Simulation summary

Q: What does r2SCAN give for a single H atom trapped in an O vacancy in low-density amorphous InGaZnO4 (4.75 g cm⁻³) (charge -1, with H bonded to Ga at 1.53 Å, and 2.75 Å from the nearest O) (remark: a learned potential made the glass; this method's wavenumbers just missed their lab check)?
A: The highest hydrogen mode frequency, harmonic is 2034 cm^-1 and the Bader charge of the hydrogen atom is -0.37 e.